Simulation summary

r²SCAN gives monoclinic Hf2CuGa2 (C2/m) an absorption cross section per unit volume of a small sphere in water from 400 to 700 nm of 18 μm²/μm³ and an absorption cross section per unit volume of a small sphere in water from 700 to 1350 nm of 5.2 μm²/μm³.
r²SCAN predicts that tetragonal CaMnFeC2 (I-4m2) has an absorption cross section per unit volume of a small sphere in water from 400 to 700 nm of 18 μm²/μm³ and an absorption cross section per unit volume of a small sphere in water from 700 to 1350 nm of 9.5 μm²/μm³.
r²SCAN gives Ag3Au4In (I4/mmm) an absorption cross section per unit volume of a small sphere in water from 400 to 700 nm of 28 μm²/μm³ and an absorption cross section per unit volume of a small sphere in water from 700 to 1350 nm of 1.2 μm²/μm³.
r²SCAN gives tetragonal ScMg14Ag (P4/mmm) an absorption cross section per unit volume of a small sphere in water from 400 to 700 nm of 8.5 μm²/μm³ and an absorption cross section per unit volume of a small sphere in water from 700 to 1350 nm of 2.0 μm²/μm³.
r2SCAN+rVV10 predicts that AmSb (Fm-3m) has an absorption cross section per unit volume of a small sphere in water from 400 to 700 nm of 22 μm²/μm³ and an absorption cross section per unit volume of a small sphere in water from 700 to 1350 nm of 12 μm²/μm³.
r²SCAN gives monoclinic Ta4Nb2C5 (C2/m) an absorption cross section per unit volume of a small sphere in water from 400 to 700 nm of 14 μm²/μm³ and an absorption cross section per unit volume of a small sphere in water from 700 to 1350 nm of 4.0 μm²/μm³.
r²SCAN gives monoclinic Sc3Ga4Al2 (C2/m) an absorption cross section per unit volume of a small sphere in water from 400 to 700 nm of 12 μm²/μm³ and an absorption cross section per unit volume of a small sphere in water from 700 to 1350 nm of 4.4 μm²/μm³.
r2SCAN+rVV10 predicts that Ba2AuAl (R3m) has an absorption cross section per unit volume of a small sphere in water from 400 to 700 nm of 46 μm²/μm³ and an absorption cross section per unit volume of a small sphere in water from 700 to 1350 nm of 7.0 μm²/μm³.
r2SCAN+rVV10 gives Y4Sb2AsTe (P2/m) an absorption cross section per unit volume of a small sphere in water from 400 to 700 nm of 11 μm²/μm³ and an absorption cross section per unit volume of a small sphere in water from 700 to 1350 nm of 6.4 μm²/μm³.
r²SCAN gives orthorhombic Y5RuIr2 (Pbam) an absorption cross section per unit volume of a small sphere in water from 400 to 700 nm of 13 μm²/μm³ and an absorption cross section per unit volume of a small sphere in water from 700 to 1350 nm of 5.0 μm²/μm³.
r²SCAN gives hexagonal Zr3Co2AuAl3 (P-62m) an absorption cross section per unit volume of a small sphere in water from 400 to 700 nm of 12 μm²/μm³ and an absorption cross section per unit volume of a small sphere in water from 700 to 1350 nm of 2.9 μm²/μm³.
r²SCAN predicts that orthorhombic Rh2GeAs (Pmn21) has an absorption cross section per unit volume of a small sphere in water from 400 to 700 nm of 10 μm²/μm³ and an absorption cross section per unit volume of a small sphere in water from 700 to 1350 nm of 3.0 μm²/μm³.